Calculated properties

wurtzite ZnO, zinc-site rhenium (ReZn), charge +2, spin 3/2, about Cs symmetry, nucleus: O with 1 Re at 1.92 Å and 3 Zn at 2.03 to 2.15 Å, 1.92 Å from the atom with the most spin; HSE; ¹⁷O A_iso: -3.27 MHz; ¹⁷O anisotropic HFCC A_aniso (A∥ = A_iso + 2A_aniso): -4.05 MHz; electric quadrupole interaction constant eQV_zz/h of O-17: 2.68 MHz; η_EFG: 0.59; Voronoi spin population of the atom: 0.123 electrons; s-projected spin magnetization within the atom's PAW sphere: 0.001 electrons
MgO [Fm-3m, cubic], fluorine–titanium complex (FO–TiMg), charge 0, spin 3/2, about Cs symmetry, nucleus: O with 5 Mg at 2.00 to 2.11 Å and 1 Ti at 2.22 Å, 2.22 Å from the atom with the most spin, mean of 2 alike; r2SCAN on HSE06 geometries (remark: in a test radical the isotropic part was over 25% off the all-electron value); ¹⁷O A_iso: -10.5 MHz; ¹⁷O anisotropic HFCC A_aniso (A∥ = A_iso + 2A_aniso): 1.58 MHz